Computed values

At the optB88-vdW on rev-vdW-DF2 geometries level, an ordered monolayer of the carboxylic acid C9H18O2 (R-COOH → RCOO* + ½ H2, R = octyl) on clean aluminum (111) surface (Γ = 4.15 molecules nm⁻², 2/cell) (remark: not checked against measurements; noisy by about 0.05 eV) shows a substrate work function before coating of 4.21 eV.